DFT results

| formula | case | theory | result |
|---|---|---|---|
| second intermediate in the aqueous cleavage of the Zr-O bond of Zr(OSiH3)2(OH)-OSiH3 (a cluster model of a silicate of Zr) by HF2⁻ | 3 further explicit waters, etchant at 1 mol/L, a path on which the metal first binds the new group; at this point: with the bond whole and a new group other than water on the metal | B3LYP-D4/C-PCM | r(Zr–O_leaving) 2.022 angstrom |
| the first intermediate in the aqueous cleavage of the Zr-O bond of Zr(OH)3-OZr(OH)3 (a cluster model of ZrO2) by H3PO4 | 4 further explicit waters, etchant at 1 mol/L, a path on which the metal first binds the new group; at this point: with the bond whole and a new group other than water on the metal | B3LYP-D4/C-PCM | r(Zr–O_leaving) 2.171 angstrom |
| first transition state in the aqueous cleavage of the Zr-O bond of Zr(OSiH3)2(OH)-OSiH3 (a cluster model of a silicate of Zr) by H2O2 (keeping its O-O bond) | 3 further explicit waters, etchant at 1 mol/L, a path on which the metal first binds the new group; at this point: Zr-O forms | B3LYP-D4/C-PCM | r(Zr–O_leaving) 1.965 angstrom; modulus of the imaginary frequency ωi 98 cm^-1; interatomic distance r(Zr-O) for the developing bond 3.099 angstrom; bond angle between the attacking and departing groups 174 ° |
| second activated complex formed when an aqueous HF2⁻ ion cleaves the zirconium–oxygen bond of the ZrO2 model compound Zr(OH)3-OZr(OH)3 | 4 further explicit waters, etchant at 1 mol/L, a path on which the metal first binds the new group; at this point: Zr-F forms and Zr-O breaks | B3LYP-D4/C-PCM | r(Zr–O_leaving) 2.196 angstrom; modulus of the imaginary frequency ωi 87 cm^-1; interatomic distance r(Zr-F) for the developing bond 2.881 angstrom; bond angle between the attacking and departing groups 61 ° |
| third intermediate in the aqueous cleavage of the Zr-O bond of Zr(OH)2F-OZr(OH)3 (a cluster model of ZrO2) by H2O2 (keeping its O-O bond) | 3 further explicit waters, etchant at 1 mol/L, a path on which the metal first binds the new group; at this point: with the bond whole and a new group other than water on the metal | B3LYP-D4/C-PCM | r(Zr–O_leaving) 1.971 angstrom |
| ZrO2 model cluster Zr(OH)3-OZr(OH)3 at the second intermediate of its zirconium–oxygen bond cleavage by H3PO4 in aqueous medium | 1 further explicit water, etchant at 1 mol/L, a path on which the metal first binds the new group; at this point: with the bond whole and a new group other than water on the metal | B3LYP-D4/C-PCM | r(Zr–O_leaving) 2.245 angstrom |
| first reaction intermediate formed when the HF2⁻ ion cleaves the Zr-O bond of Zr(OH)3-OZr(OH)3 (a model cluster for ZrO2) in aqueous solution | no further explicit waters, etchant at 1 mol/L, a path on which the metal first binds the new group; at this point: with the bond whole and a new group other than water on the metal | B3LYP-D4/C-PCM | r(Zr–O_leaving) 1.979 angstrom; new-bond length d(Zr–F) 2.001 angstrom; new bond–leaving group bond angle 99 ° |
| the third intermediate in the aqueous cleavage of the Zr-O bond of Zr(OSiH3)2(OH)-OSiH3 (a cluster model of a silicate of Zr) by H2O2 (keeping its O-O bond) | 3 further explicit waters, etchant at 1 mol/L, a path on which the metal first binds the new group; at this point: with the bond whole and a new group other than water on the metal | B3LYP-D4/C-PCM | r(Zr–O_leaving) 2.338 angstrom |
| first transition state in the wet etching of ZrO2 by F⁻(aq), modeled as Zr-O bond breaking in the Zr(OH)3-OZr(OH)3 cluster | 6 further explicit waters, etchant at 1 mol/L, a path on which the metal first binds the new group; at this point: Zr-F forms | B3LYP-D4/C-PCM | r(Zr–O_leaving) 2.153 angstrom; modulus of the imaginary frequency ωi 73 cm^-1; interatomic distance r(Zr-F) for the developing bond 2.835 angstrom; bond angle between the attacking and departing groups 84 ° |
| the second transition state in the aqueous cleavage of the Zr-O bond of ZrF3-OZr(OH)3 (a cluster model of ZrO2) by HF | 3 further explicit waters, etchant at 1 mol/L, a path on which the metal first binds the new group; at this point: 2 H transfers | B3LYP-D4/C-PCM | r(Zr–O_leaving) 1.957 angstrom; modulus of the imaginary frequency ωi 534 cm^-1 |